DFT results

HSE06 predicts that CuWTi₂(110) surface [P4/mmm] (thickness t = 8.9 Å) has a density of electronic states g(E) within roughly 0.2 eV on either side of the Fermi level of 0.669 states/eV per atom.
r2SCAN gives AgZrHf(110) surface [P4/mmm] (thickness t = 9.0 Å) a density of electronic states g(E) within roughly 0.2 eV on either side of the Fermi level of 1.226 states/eV per atom.
PBEsol gives ZnIr₂Hf(110) surface [Fm-3m] (thickness t = 6.6 Å) (remark: doubtful) a density of electronic states g(E) within roughly 0.2 eV on either side of the Fermi level of 0.553 states/eV per atom.
rMS-RPBEl predicts that BiSn₂Au(11-20) surface [R-3m] (thickness t = 8.5 Å) (remark: doubtful) has a density of electronic states g(E) within roughly 0.2 eV on either side of the Fermi level of 0.521 states/eV per atom.
HISS gives ScYSe₂(10-10) surface [P-3m1] (thickness t = 9.9 Å) (remark: doubtful) a density of electronic states g(E) within roughly 0.2 eV on either side of the Fermi level of 0.537 states/eV per atom.
r2SCAN predicts that Pd₃Co₄(010) surface [Immm] (thickness t = 8.8 Å) has a density of electronic states g(E) within roughly 0.2 eV on either side of the Fermi level of 0.801 states/eV per atom, a spin polarisation in the vicinity of the Fermi level of -61.84 % and a largest local spin magnetic moment μ_spin of 2.150 Bohr magnetons.
HISS gives Hf₂Sc₃N₄(001) surface [C2/m] (thickness t = 20.2 Å) a density of electronic states g(E) within roughly 0.2 eV on either side of the Fermi level of 0.309 states/eV per atom.
LDA (VWN) gives a thin (100)-oriented layer of InAg₂Mg₂ (thickness: approx. 8 Å, indexing: ordered cell, substitution: Hg for outermost Ag) (remark: doubtful) a density of electronic states g(E) within roughly 0.2 eV on either side of the Fermi level of 0.398 states/eV per atom.
PBEsol predicts that CuAu₂Pd₂(110) surface [C2/m] (thickness t = 10.6 Å) has a density of electronic states g(E) within roughly 0.2 eV on either side of the Fermi level of 0.613 states/eV per atom.
LDA gives AlZnTi₂(110) surface [P4/mmm] (thickness t = 5.9 Å) a density of electronic states g(E) within roughly 0.2 eV on either side of the Fermi level of 1.345 states/eV per atom.
HSE06 gives Au₃Pd₂La₂(001) surface [C2/m] (thickness t = 6.7 Å) (remark: doubtful) a density of electronic states g(E) within roughly 0.2 eV on either side of the Fermi level of 0.695 states/eV per atom.
MS1 predicts that In₂AgAuNi(11-20) surface [P3m1] (thickness t = 8.8 Å) (remark: doubtful) has a density of electronic states g(E) within roughly 0.2 eV on either side of the Fermi level of 0.488 states/eV per atom.
vdW-DF-C09 gives the (110) surface of FeCoPdNi [P4mm] (3.6 Å film) a density of electronic states g(E) within roughly 0.2 eV on either side of the Fermi level of 1.056 states/eV per atom and a largest local spin magnetic moment μ_spin of 3.065 Bohr magnetons.
PBEsol predicts that InPd(100) surface [C2/m] (thickness t = 17.7 Å) has a density of electronic states g(E) within roughly 0.2 eV on either side of the Fermi level of 0.451 states/eV per atom.
PBEsol gives SnZr₃(001) surface [Cmcm] (thickness t = 7.7 Å) a density of electronic states g(E) within roughly 0.2 eV on either side of the Fermi level of 1.438 states/eV per atom.
r2SCAN gives Ag₂La₂O₅(100) surface [C2/m] (thickness t = 18.4 Å) a density of electronic states g(E) within roughly 0.2 eV on either side of the Fermi level of 0.270 states/eV per atom.
r2SCAN+SOC gives Pd₃S(100) surface [Cmcm] (thickness t = 11.0 Å) a density of electronic states g(E) within roughly 0.2 eV on either side of the Fermi level of 0.525 states/eV per atom.
r2SCAN predicts that a thin (110)-oriented layer of InPtY₂ (thickness: approx. 10 Å, indexing: ordered cell, substitution: Cd for outermost In) has a density of electronic states g(E) within roughly 0.2 eV on either side of the Fermi level of 0.683 states/eV per atom.
r2SCAN+SOC predicts that Pt₃SrBa₃(0001) surface [R-3] (thickness t = 12.0 Å) has a density of electronic states g(E) within roughly 0.2 eV on either side of the Fermi level of 0.509 states/eV per atom.
r2SCAN predicts that a thin (001)-oriented layer of NbTa₁₀ (≈7-Å-thick layer, film plane {510} in the underlying cubic frame) has a density of electronic states g(E) within roughly 0.2 eV on either side of the Fermi level of 0.922 states/eV per atom.
rMS-RPBEl predicts that the (100) surface of MgTiIrPt [I-4m2] (8.3 Å film) has a density of electronic states g(E) within roughly 0.2 eV on either side of the Fermi level of 0.699 states/eV per atom.
rMS-RPBEl gives Ag₂W₃ [C2/m] a density of electronic states g(E) within roughly 0.2 eV on either side of the Fermi level of 0.620 states/eV per atom.
WC predicts that a (110) film of SrLa2 (about 8 Å thick, with Ba for the outermost Sr) has a density of electronic states g(E) within roughly 0.2 eV on either side of the Fermi level of 1.611 states/eV per atom.
LDA gives InTeS(100) surface [Cmcm] (thickness t = 7.8 Å) (remark: doubtful) a density of electronic states g(E) within roughly 0.2 eV on either side of the Fermi level of 0.400 states/eV per atom.